r2SCAN predicts that Ho12Pt7In [I4/mcm] has a Ho 5d PDOS per atom integrated over occupied states of 2.0, a band center ε_5d − EF of occupied Ho states of -2.41 eV, a Pt 5d PDOS per atom integrated over occupied states of 8.9, a band center ε_5d − EF of occupied Pt states of -3.74 eV, an In 5s PDOS per atom integrated over occupied states of 1.3 and a band center ε_5s − EF of occupied In states of -5.58 eV.
r2SCAN gives Cu2S2O7 [C2/c] an electron effective mass of 0.76 m0.
r2SCAN+rVV10 gives RbTlSiSeS2 [C2/m] a mean Rb Bader volume of 28.4 Å^3, a mean Tl Bader volume of 32.1 Å^3, a mean Si Bader volume of 6.5 Å^3, a mean Se Bader volume of 38.0 Å^3 and a mean S Bader volume of 33.6 Å^3.
r2SCAN+U predicts that LiTlNpI6 [P-31c] has a total magnetic moment per atom of 0.33 μ_B/atom.
r2SCAN gives Zr3CS3 [P21/m] a R(450 nm) of 35 %, a R(550 nm) of 35 %, a R(633 nm) of 37 % and a R(650 nm) of 37 %.
r2SCAN predicts that RbNa2PdO2 [Pnnm] has a mh* along c of 30 m0.
r2SCAN+rVV10 predicts that NiBi4 [P4/nbm] has a theoretical SOC-corrected band gap of 0.00 eV.
r2SCAN gives EuOs2P2 [I4/mmm] an average interband ε₂ between 800 and 2500 nm of 21.
r2SCAN predicts that Sr2Mg3Au4Al [P-4m2] has a free-carrier plasma energy without interband screening of 4.42 eV, a minimum Drude plasma frequency over polarization directions of 3.38 eV, an energy of the lowest plasmon mode of 8.18 eV, a plasmonic FOM (−Re ε/Im ε) at 633 nm of 1.0, a solar absorptivity of the opaque material of 27 % and a visible light transmittance of a 10 nm film of 32 %.
r2SCAN+rVV10 shifted to the HSE06 gap predicts that C12H7Cl2NO6 [Pc] has a refractive index (589 nm, 32° from c) of 1.67, a refractive index n along [010] at λ = 589 nm of 1.84 and an index of refraction at 589 nm along a principal axis tilted 54° from a of 2.34.
r2SCAN shifted to the HSE06 gap gives ZrSnSi2O7 [C2] a refractive index (589 nm, 21° from c) of 1.95, a refractive index n along [010] at λ = 589 nm of 2.00 and an index of refraction at 589 nm along a principal axis tilted 11° from a of 2.06.
r2SCAN predicts that SrSc2S4 [Cmcm] has a Pugh's ratio B/G of 1.79, a longitudinal speed of sound of 6.25 km/s, a transverse elastic wave velocity vt of 3.54 km/s, a vm of 3.93 km/s, a Debye temperature TD of 420 K and a minimum lattice thermal conductivity of 0.95 W m-1 K-1.
r2SCAN+rVV10 predicts that Y4NiTe2Se [P2/m] has a bulk modulus B0 of 67 GPa.
r2SCAN shifted to the HSE06 gap predicts that SrAgIrF6 [P-31c] has an ordinary index no at 589 nm (E ⊥ c) of 1.74 and a nc(589 nm) of 1.70.
r2SCAN predicts that RuPt3 [P4/mmm] has a plasma frequency of 6.94 eV, an RMS Fermi velocity of 4.87 ×10⁵ m/s, a ρλ of 5.54 ×10⁻¹⁶ Ω m², a minimum unscreened plasma frequency of 5.89 eV, a largest principal plasma frequency of 7.42 eV and an electrical resistivity times electron mean free path (ρ·λ) for transport along the best axis of 4.81 ×10⁻¹⁶ Ω m².
r2SCAN+U gives Mn5Si2O10 [P21/c] a nearest-neighbour Si–O distance of 1.63 Å and a nearest-neighbour Mn–O distance of 1.87 Å.